Calculated properties

Within a collision-limit estimate on ωB97M-V//PBE0-D3(BJ), the gas-phase reaction W(CO)5(NCMe) → W(CO)5 + MeCN (NCMe: acetonitrile) (remark: not checked against measurements) is found to have a log10 k∞ (s⁻¹), upper bound, 200 °C of 2.8, a log10 k∞ (s⁻¹), upper bound, 300 °C of 5.5 and a log10 k∞ (s⁻¹), upper bound, 400 °C of 7.4. Within a collision-limit estimate on r2SCAN-D4//PBE0-D3(BJ), the gas-phase reaction InF3(NH2Me) → InF3 + MeNH2 (remark: not checked against measurements) is found to have a log10 k∞ (s⁻¹), upper bound, 200 °C of 0.6, a log10 k∞ (s⁻¹), upper bound, 300 °C of 3.5 and a log10 k∞ (s⁻¹), upper bound, 400 °C of 5.6. Within a collision-limit estimate on r2SCAN-D4//PBE0-D3(BJ), the gas-phase reaction MoO2Cl2(OH2) → MoO2Cl2 + H2O (remark: not checked against measurements; at the collision or kT/h limit) is found to have a log10 k∞ (s⁻¹), upper bound, 200 °C of 13.0. Within a collision-limit estimate on PBE0-D3(BJ), the gas-phase reaction Mg(iPr-amd)2 → Mg(iPr-amd) + iPr-amd (iPr-amd: N,N'-diisopropylacetamidinato) (remark: not checked against measurements) is found to have a log10 k∞ (s⁻¹), upper bound, 200 °C of -25.9, a log10 k∞ (s⁻¹), upper bound, 300 °C of -17.6 and a log10 k∞ (s⁻¹), upper bound, 400 °C of -11.8. the gas-phase reaction HfF4(thf) → HfF4 + THF (thf: tetrahydrofuran) was studied in a collision-limit estimate on PBE0-D3(BJ) (remark: not checked against measurements), where its log10 k∞ (s⁻¹), upper bound, 200 °C equals 7.4, its log10 k∞ (s⁻¹), upper bound, 300 °C equals 9.2 and its log10 k∞ (s⁻¹), upper bound, 400 °C equals 10.4. Within a collision-limit estimate on PBE0-D3(BJ), the gas-phase reaction GeH2(py) → GeH2 + pyridine (py: pyridine) (remark: not checked against measurements) is found to have a log10 k∞ (s⁻¹), upper bound, 200 °C of 4.7, a log10 k∞ (s⁻¹), upper bound, 300 °C of 6.9 and a log10 k∞ (s⁻¹), upper bound, 400 °C of 8.4. the gas-phase reaction In(allyl)Cl2 → InCl2 + allyl was studied in a collision-limit estimate on ωB97M-V//PBE0-D3(BJ) (remark: not checked against measurements), where its log10 k∞ (s⁻¹), upper bound, 200 °C equals -3.2, its log10 k∞ (s⁻¹), upper bound, 300 °C equals 0.6 and its log10 k∞ (s⁻¹), upper bound, 400 °C equals 3.2. Within a collision-limit estimate on r2SCAN-D4//PBE0-D3(BJ), the gas-phase reaction [Zr(OEt)4]2 → 2 Zr(OEt)4 (remark: not checked against measurements) is found to have a log10 k∞ (s⁻¹), upper bound, 200 °C of 5.5, a log10 k∞ (s⁻¹), upper bound, 300 °C of 8.3 and a log10 k∞ (s⁻¹), upper bound, 400 °C of 10.2. the gas-phase reaction [La(OMe)3]2 → 2 La(OMe)3 was studied in a collision-limit estimate on ωB97M-V//PBE0-D3(BJ) (remark: not checked against measurements), where its log10 k∞ (s⁻¹), upper bound, 200 °C equals -3.8, its log10 k∞ (s⁻¹), upper bound, 300 °C equals 0.2 and its log10 k∞ (s⁻¹), upper bound, 400 °C equals 3.1. the gas-phase reaction Si(NC4H8)(OMe)3 → Si(OMe)3 + NC4H8 (NC4H8: pyrrolidino) was studied in a collision-limit estimate on ωB97M-V//PBE0-D3(BJ) (remark: not checked against measurements), where its log10 k∞ (s⁻¹), upper bound, 200 °C equals -27.5, its log10 k∞ (s⁻¹), upper bound, 300 °C equals -19.2 and its log10 k∞ (s⁻¹), upper bound, 400 °C equals -13.3. Within a collision-limit estimate on PBE0-D3(BJ), the gas-phase reaction AsHCl2 → AsCl2 + H (remark: not checked against measurements) is found to have a log10 k∞ (s⁻¹), upper bound, 200 °C of -12.6, a log10 k∞ (s⁻¹), upper bound, 300 °C of -7.5 and a log10 k∞ (s⁻¹), upper bound, 400 °C of -4.0. the gas-phase reaction PCl2I → PCl2 + I was studied in a collision-limit estimate on ωB97M-V//PBE0-D3(BJ) (remark: not checked against measurements), where its log10 k∞ (s⁻¹), upper bound, 200 °C equals -3.3, its log10 k∞ (s⁻¹), upper bound, 300 °C equals 0.1 and its log10 k∞ (s⁻¹), upper bound, 400 °C equals 2.5. Within a collision-limit estimate on CCSD(T)//PBE0-D3(BJ), the gas-phase reaction NbF5(PMe3) → NbF5 + PMe3 (remark: not checked against measurements) is found to have a log10 k∞ (s⁻¹), upper bound, 200 °C of 4.8, a log10 k∞ (s⁻¹), upper bound, 300 °C of 7.0 and a log10 k∞ (s⁻¹), upper bound, 400 °C of 8.5. Within a collision-limit estimate on ωB97M(2)//PBE0-D3(BJ), the gas-phase reaction InEt2(hmds) → InEt2 + hmds (hmds: bis(trimethylsilyl)amido) (remark: not checked against measurements) is found to have a log10 k∞ (s⁻¹), upper bound, 200 °C of -18.8, a log10 k∞ (s⁻¹), upper bound, 300 °C of -11.8 and a log10 k∞ (s⁻¹), upper bound, 400 °C of -6.8. the gas-phase reaction As(NMe2) → As + NMe2 was studied in a collision-limit estimate on ωB97M-V//PBE0-D3(BJ) (remark: not checked against measurements; spin-contaminated; a ground state's spin is unsure), where its log10 k∞ (s⁻¹), upper bound, 200 °C equals -6.4, its log10 k∞ (s⁻¹), upper bound, 300 °C equals -2.4 and its log10 k∞ (s⁻¹), upper bound, 400 °C equals 0.5. Within a collision-limit estimate on ωB97M(2)//PBE0-D3(BJ), the gas-phase reaction HfCl3(NHMe) → HfCl3 + NHMe (remark: not checked against measurements) is found to have a log10 k∞ (s⁻¹), upper bound, 200 °C of -28.4, a log10 k∞ (s⁻¹), upper bound, 300 °C of -20.2 and a log10 k∞ (s⁻¹), upper bound, 400 °C of -14.5.